DFT results

Formula; Case; Method; Remark; Areal density of contacts between scandium in the film and ruthenium in the electrode [per nm²]; d_min(Sc_film–Ru_electrode) [Å]; Mean contact distance d(Sc_film–Ru_electrode) [Å]
a shorted capacitor of wurtzite Al0.67Sc0.33N (0001) between Al-ended RuAl(001) electrodes; 8 cation planes thick, ordered alloy with zigzag chains of the rarer cation, CsCl-type RuAl strained to fit the film, abrupt single-domain model, at the interface that the polarization points toward; r2SCAN+rVV10; "not checked against measurements; the electrode is strained by up to 5.5%"; 1.2; 3.73; 3.73